PBE predicts that the (100) surface of In2Al2S5O (C2) (9.1 Å film) (remark: doubtful: it includes the strain energy of another functional's geometry) has a surface energy per unit area of 0.42 J/m^2.
PBE gives WC-type MoN (P-6m2) a formation energy per atom of -0.34 eV/atom. In experiments on MoN (phase not stated), the formation enthalpy is -70 kJ/mol.
SevenNet-0 (machine-learned potential) gives a (10-11)-oriented rhombohedral bismuth surface (14.8 Å film) a surface energy per unit area of 0.19 J/m^2. In experiments on Bi (phase not stated), the mean surface energy is 0.55 J/m² (523 K, approximate value).
r2SCAN+D4 gives rock-salt MgS (Fm-3m) a theoretical widest band gap in the vicinity of the Fermi level of 3.487 eV and a theoretical occupied-unoccupied gap of 3.487 eV.
LDA predicts that a (100)-oriented orthorhombic Ga$_{2}$S$_{2}$Se surface (Imm2) (7.5 Å film) (remark: doubtful: it includes the strain energy of another functional's geometry) has a surface energy per unit area of 0.50 J/m^2.
MACE-MPA-0 (machine-learned potential) predicts that Cu2GaBSe4 (I-4) (remark: without LO-TO splitting) has an ω$_{max}$(Γ) of 470 1/cm.
HSE06 predicts that neutral Cu on the Si site in tetragonal CuAlSiSe$_{4}$ (I-4) (35-atom cell) (remark: doubtful) has a net spin magnetisation per cell of 3 μ_B.
RPBE gives a (001)-oriented orthorhombic Sc$_{2}$TaNbO$_{8}$ surface (Immm) (10.3 Å film) (remark: doubtful: it includes the strain energy of another functional's geometry) a surface energy per unit area of 0.26 J/m^2.
PBE predicts that the (111) surface of Al (Fm-3m) (11.7 Å film) has a surface energy per unit area of 0.85 J/m^2. As measured, Al (Fm-3m) has a mean surface energy of 1.08 J/m² (solid at melting point).
PBE gives a sheet of SnGeH (with Br for the outermost H) a work function Φ of 5.73 eV.
PBE predicts that tetragonal TaW$_{6}$ (I4/mmm) has a unit cell dimension a of 3.197 Å, a unit-cell edge length c of 22.43 Å, a density ρ of 18.59 g/cc, a nearest-neighbor distance averaged over all atoms of 2.755 Å and an average distance d$_{avg}$ from Ta to the 8 nearest atoms of 2.804 Å.
PBE predicts that rhombohedral Mg$_{2}$CdZn$_{3}$O$_{6}$ (R3) has an electron effective mass m* of 0.21 m₀.